DFT results

| Formula | System | Functional | Remark | Highest harmonic wavenumber of the defect's atoms, with the host held [cm-1] | Bader charge of that F [e] |
|---|---|---|---|---|---|
| single F-for-O substitution in an amorphous InGaZnO4 model obtained by cooling at 270 K ps⁻¹ | charge state +1, F⁻ ion bound to Ga (1.96 Å), In (2.15 Å) and In (2.37 Å) | r²SCAN | a learned potential made the glass | 486 | -0.81 |